At the CCSD(T)//ωB97X-D3(BJ) level, the gas-phase ion-pair formation e⁻ + mmp → CH3OCH2C(O)CH3⁺ + CH3⁻ + e⁻ (parent molecule: 1-methoxy-2-methyl-2-propoxyl radical) (remark: not checked against measurements) shows an E$_{th}$ (thermochemical, 0 K) of 9.21 eV.

At the CCSD(T)//ωB97X-D3(BJ) level, gaseous PbMe2 (name: dimethyllead) (remark: not checked against measurements) shows a first vertical ionization energy of 8.06 eV, an adiabatic ionization energy (AIE) of 7.77 eV, a vertical electron affinity of 0.58 eV, an adiabatic electron affinity EA_ad of 0.68 eV and a vertical detachment energy of the anion of 0.69 eV.

According to transition-state theory on r2SCAN+rVV10, the reaction C4H9* + NH3 → C4H10 + NH2* at a full inhibitor layer of butanethiol (bound by BuSH → C4H9* + S* + ½ H2; 2.7 per nm²) on clean W(110) surface (1.48 nm² cell, gas at 10 Pa) (remark: this method missed its lab check on layers' densities and losses) has a log10 of the reverse rate constant in s⁻¹ at 250 °C of -4.5, an activation energy from the local Arrhenius slope for gaseous product desorption at 250 °C of 0.41 eV, a log10 of the prefactor of desorption of the gaseous product in s⁻¹ at 250 °C of 15.6, a log10(k$_{des}$/s⁻¹) of the gaseous product at 250 °C of 11.7 and a log10 of the fraction of impinging molecules that react at 250 °C of -10.0.

According to HSE06, Na incorporated on the C sublattice in 4H-silicon carbide (4H polytype, hexagonal (h) C site, charge +3, Na relaxed off the site, like an interstitial beside a vacancy) (remark: from a small supercell, whose images affect the defect strongly) has a closest Na···Si contact distance among Si atoms adjacent to Na or to its site before relaxation of 2.26 Å, a k$_{stretch}$(Na–Si) for the Si closest to Na among those adjacent to it or to its initial site of 8.9 eV/Å², a d(Na–C) for the 2 closest C neighboring Na or its starting site of 2.31 Å, a longitudinal force constant between Na and each of the 2 nearest C atoms neighboring it or its starting site of 3.1 eV/Å², a sodium–silicon separation (2nd–3rd closest Si atoms neighbouring Na or its initial position) of 2.38 Å and a k$_{stretch}$(Na–Si) for the 2nd–3rd nearest Si neighbouring Na or its starting site of 7.3 eV/Å².

At the transition-state theory on rev-vdW-DF2//r2SCAN+rVV10 level, Mo(CO)6 adsorbed on a full inhibitor layer of HCOOH (bound by HCOOH + OH* → CHO2* + H2O; 4.1 per nm²) on amorphous SiO2 with 4.1 OH per nm² (1.45 nm² cell, gas at 10 Pa) (remark: not checked against measurements; one patch of a glass that a learned potential made; the slab has a lower form; with estimated vibrations) shows a log10 θ$_{eq}$ of the intact molecule at 250 °C, neglecting reactions of -9.2.

According to rev-vdW-DF2, gaseous Zr2(thd)2(OiPr)6 in the saturated vapor over solid Zr2(thd)2(OiPr)6 (molecular crystal, space group P-1, 1 formula unit per primitive cell, an ordered model of a disordered crystal) (remark: this method missed its lab check on differences between like compounds; melting and decomposition are ignored; this method overstates metal-organics' vapor pressures, on average over tenfold; a very soft mode may overstate the entropy and pressure; this functional's sublimation energies depend on the pseudopotentials) has a mole fraction at the temperature giving a vapor pressure of 1 Torr of 0.089.

At the ωB97M-V//ωB97X-D3(BJ) level, the reaction LaCl$_{2}$Br⁺(g) → LaClBr(g) + Cl⁺(g) (remark: not checked against measurements) shows a reaction energy for dissociation at 0 K of 8.65 eV.

At the RPBE on rescaled r2SCAN geometries level, F migration by the interstitial mechanism in ZrN (Fm-3m) (remark: not checked against measurements) shows a classical energy barrier to three-dimensional migration (no ZPE) of 1.55 eV and a 3D diffusion barrier with r2SCAN zero-point correction of 1.52 eV.

At the transition-state theory with Eckart tunneling on r2SCAN-D4//ωB97X-D3(BJ) level, the vapor-phase conversion of Ir(CH$_{2}$CHCH$_{2}$)(CO)$_{3}$ and BH$_{3}$ into IrH(CO)$_{3}$ and BH$_{2}$CH$_{2}$CHCH$_{2}$ by exchange of ligands (remark: not checked against measurements; a lower saddle may exist) shows a log₁₀ of the second-order rate constant (cm³ molecule⁻¹ s⁻¹) in the infinite-pressure limit at 100 °C of -16.5, a log₁₀ of the second-order rate constant (cm³ molecule⁻¹ s⁻¹) in the infinite-pressure limit at 200 °C of -15.6, a log₁₀ of the second-order rate constant (cm³ molecule⁻¹ s⁻¹) in the infinite-pressure limit at 300 °C of -14.9 and a log₁₀ of the second-order rate constant (cm³ molecule⁻¹ s⁻¹) in the infinite-pressure limit at 400 °C of -14.4.

According to r2SCAN+rVV10, the reaction H* + H* → H2(g) (recombinative desorption) at neighbouring atoms of two dimers in one row (Si-H and Si-H) on otherwise clean Si$_{0.25}$Ge$_{0.75}$(001)(2×1) (2.51 nm² cell) (remark: this method missed its lab check on barriers; one random arrangement of the alloy) has a ΔE‡ of 2.08 eV and a reverse barrier from the adsorbed products of 0.32 eV.

According to r2SCAN, an interstitial Zn atom in ordered Sc$_{0.125}$Al$_{0.875}$N (Cm, No. 8) (an ordered alloy) has a nearest-neighbour Zn–N distance, charge state +2 of 1.93 Å, a nearest-neighbour Zn–N distance, charge state 0 of 1.89 Å, a nearest-neighbour Zn–N distance, charge state -1 of 1.83 Å and a nearest-neighbour Zn–N distance, charge state -2 of 1.87 Å.

According to r2SCAN, an O atom (bonded to 3 Ga; 3.68 Å from the defect) at an O vacancy (charge +2; the missing O was bonded to 3 Ga; nearest metals Ga at 2.4 Å, Ga at 2.5 Å, Ga at 2.6 Å, Ga at 3.5 Å and Ga at 3.5 Å) in amorphous Ga2O3 (remark: not checked against measurements; a learned potential made the glass; includes a lasting rearrangement of the glass; without the cell's charged background, about 0.2 eV higher per unit of positive charge; with the core hole its sign may differ) has an O 1s binding energy shift in the initial-state approximation, relative to the O mean in the pristine film of 0.12 eV and an initial-state ΔBE(O 1s) vs. the same atom without the defect of 0.32 eV.